DFT results

r2SCAN predicts that a dilute Sn solute in Ir3Se8 in R-3 (remark: it replaces Se) has a heat of solution at saturation of 0.11 eV and a change of volume of 7.0 Å³ per solute atom. r2SCAN gives Pt at infinite dilution in cubic Sc₃GaN in Pm3̄m (remark: it replaces Ga) a heat of solution at saturation of -0.04 eV and a change of volume of -0.4 Å³ per solute atom. r2SCAN+rVV10 predicts that La at infinite dilution in hexagonal Sb₂Te in P3̄m1 (remark: it replaces Sb) has a heat of solution at saturation of 1.00 eV and a change of volume of 12.1 Å³ per solute atom. r2SCAN predicts that a dilute Au solute in NbCoAs in Pnma (remark: it replaces As) has a heat of solution at saturation of 1.18 eV and a change of volume of 5.5 Å³ per solute atom. r2SCAN gives a dilute B_Si center in tetragonal YAg₂Si₂ in I4/mmm a heat of solution at saturation of 1.39 eV and a change of volume of -10.0 Å³ per solute atom. r2SCAN gives a dilute Mg solute in orthorhombic MnCoSi in Pnma (remark: it replaces Mn) a heat of solution at saturation of 0.59 eV and a change of volume of 3.7 Å³ per solute atom. r2SCAN predicts that Al at infinite dilution in tetragonal Mg₂CoRh₅B₂ in P4/mbm (remark: it replaces Co) has a heat of solution at saturation of -0.05 eV and a change of volume of 0.6 Å³ per solute atom. r2SCAN predicts that Ba at infinite dilution in C49 ZrSi₂ (remark: it replaces Zr) has a heat of solution at saturation of 4.23 eV and a change of volume of 22.9 Å³ per solute atom. r2SCAN predicts that Ag at infinite dilution in cubic Y₂Ir₂O₇ in Fd3̄m (remark: it replaces Y) has a heat of solution at saturation of 0.38 eV and a change of volume of -0.3 Å³ per solute atom. r2SCAN gives Co at infinite dilution in orthorhombic Hf₃AlN in Cmcm (remark: it replaces Al) a heat of solution at saturation of 0.63 eV, a change of volume of -4.1 Å³ per solute atom and a solute moment of 1.4 μB. r2SCAN gives a dilute Au solute in Mo9Se11 in P63/m (remark: it replaces Se) a heat of solution at saturation of 0.71 eV and a change of volume of -5.1 Å³ per solute atom. r2SCAN gives a dilute B_Si center in 3R-CaSi₂ a heat of solution at saturation of 1.39 eV, a change of volume of -12.0 Å³ per solute atom and a strongest binding with a neighbouring vacancy of -0.05 eV.